Simulation summary

Calculations on AlI_ads on copper (111) with rev-vdW-DF2 yield a nearest surface Cu distance from adsorbate Al of 2.41 Å and an aluminum–iodine bond length in the adsorbate of 2.48 Å.